DFT results

Within r²SCAN, BaPtAuAs2 [P4/nmm] is found to have a distance between the nearest platinum and arsenic atoms of 2.54 Å, a distance between the nearest gold and arsenic atoms of 2.75 Å and a distance between the nearest barium and arsenic atoms of 3.42 Å.

trigonal Rb2PuAs2O6 [P-3m1, No. 164] was studied in r²SCAN+U, where its distance between the nearest arsenic and oxygen atoms equals 1.77 Å, its distance between the nearest plutonium and oxygen atoms equals 2.24 Å and its distance between the nearest rubidium and oxygen atoms equals 3.01 Å.

trigonal MgPdInSn [P3m1, No. 156] was studied in r²SCAN, where its distance between the nearest palladium and indium atoms equals 2.67 Å, its distance between the nearest magnesium and palladium atoms equals 2.69 Å and its distance between the nearest palladium and tin atoms equals 2.76 Å.

Within r²SCAN, La3Pd4 [Cmcm] is found to have a Pd–Pd nearest-neighbor distance of 2.86 Å and a distance between the nearest lanthanum and palladium atoms of 2.96 Å.

monoclinic Ba3YGa2O8 [C2/m, No. 12] was studied in r²SCAN, where its distance between the nearest gallium and oxygen atoms equals 1.84 Å, its distance between the nearest yttrium and oxygen atoms equals 2.22 Å and its distance between the nearest barium and oxygen atoms equals 2.53 Å.

SrMnAl11 [C2/m] was studied in r²SCAN, where its distance between the nearest manganese and aluminum atoms equals 2.61 Å, its Al–Al nearest-neighbor distance equals 2.62 Å and its distance between the nearest strontium and aluminum atoms equals 3.31 Å.

orthorhombic Cs3HgCl5 [Pnma, No. 62] was studied in r²SCAN+rVV10, where its distance between the nearest mercury and chlorine atoms equals 2.46 Å and its distance between the nearest cesium and chlorine atoms equals 3.32 Å.

Within r²SCAN, orthorhombic CaPd6In6 [Immm, No. 71] is found to have a distance between the nearest palladium and indium atoms of 2.76 Å and a distance between the nearest calcium and indium atoms of 3.06 Å.

orthorhombic TlH2PO3 [Pna21, No. 33] was studied in r²SCAN, where its distance between the nearest hydrogen and oxygen atoms equals 1.01 Å, its distance between the nearest hydrogen and phosphorus atoms equals 1.40 Å, its distance between the nearest phosphorus and oxygen atoms equals 1.50 Å and its distance between the nearest thallium and oxygen atoms equals 2.54 Å.

orthorhombic Al2Te5 [Cmc21, No. 36] was studied in r²SCAN+rVV10, where its distance between the nearest aluminum and tellurium atoms equals 2.57 Å and its Te–Te nearest-neighbor distance equals 3.01 Å.

orthorhombic Na2MnCl5 [Cmcm, No. 63] was studied in r²SCAN+U+rVV10, where its distance between the nearest manganese and chlorine atoms equals 2.27 Å and its distance between the nearest sodium and chlorine atoms equals 2.70 Å.

Within r²SCAN+rVV10, orthorhombic Pd2AuF11 [Ibam, No. 72] is found to have a distance between the nearest palladium and fluorine atoms of 1.84 Å and a distance between the nearest gold and fluorine atoms of 1.96 Å.

LaY3Se4 [Pm-3m] was studied in r²SCAN+rVV10, where its distance between the nearest lanthanum and selenium atoms equals 2.92 Å and its distance between the nearest yttrium and selenium atoms equals 2.92 Å.

monoclinic AgTi2S4 [C2/m, No. 12] was studied in r²SCAN, where its distance between the nearest titanium and sulfur atoms equals 2.43 Å and its distance between the nearest silver and sulfur atoms equals 2.64 Å.

orthorhombic Y2Cu5Ga3 [Ibam, No. 72] was studied in r²SCAN, where its distance between the nearest copper and gallium atoms equals 2.37 Å and its distance between the nearest yttrium and copper atoms equals 3.05 Å.

cubic La12Ni6Bi [Im-3, No. 204] was studied in r²SCAN, where its Ni–Ni nearest-neighbor distance equals 2.55 Å, its distance between the nearest lanthanum and nickel atoms equals 2.76 Å and its distance between the nearest lanthanum and bismuth atoms equals 3.74 Å.

tetragonal Ba2PtAu3Ge4 [P-4m2, No. 115] was studied in r²SCAN, where its distance between the nearest gold and germanium atoms equals 2.61 Å, its distance between the nearest platinum and germanium atoms equals 2.61 Å and its distance between the nearest barium and germanium atoms equals 3.49 Å.

Sr2MgCu3Ga4 [P-4m2] was studied in r²SCAN, where its distance between the nearest copper and gallium atoms equals 2.51 Å, its distance between the nearest magnesium and gallium atoms equals 2.67 Å and its distance between the nearest strontium and gallium atoms equals 3.27 Å.

monoclinic Mg3In4Bi5 [C2/m, No. 12] was studied in r²SCAN+rVV10, where its distance between the nearest magnesium and bismuth atoms equals 2.77 Å, its distance between the nearest indium and bismuth atoms equals 3.07 Å and its distance between the nearest magnesium and indium atoms equals 3.17 Å.

Within r²SCAN, hexagonal Y2Ni2Te [P-6m2, No. 187] is found to have a Ni–Ni nearest-neighbor distance of 2.31 Å, a distance between the nearest yttrium and nickel atoms of 2.95 Å and a distance between the nearest yttrium and tellurium atoms of 3.16 Å.

Within r²SCAN, monoclinic Ca7Mg2N6 [C2/m, No. 12] is found to have a distance between the nearest magnesium and nitrogen atoms of 2.15 Å and a distance between the nearest calcium and nitrogen atoms of 2.40 Å.

orthorhombic YMg5Cu2 [Immm, No. 71] was studied in r²SCAN, where its distance between the nearest magnesium and copper atoms equals 2.66 Å and its distance between the nearest yttrium and copper atoms equals 3.04 Å.

Within r²SCAN, Zr10AlSnSb4 [I422] is found to have a distance between the nearest aluminum and tin atoms of 2.80 Å, a Zr–Zr nearest-neighbor distance of 2.80 Å, a distance between the nearest zirconium and aluminum atoms of 2.92 Å and a distance between the nearest zirconium and antimony atoms of 2.94 Å.

orthorhombic Sr3Cu2Ga2 [Pbcm, No. 57] was studied in r²SCAN, where its distance between the nearest copper and gallium atoms equals 2.62 Å, its distance between the nearest strontium and copper atoms equals 3.07 Å and its distance between the nearest strontium and gallium atoms equals 3.11 Å.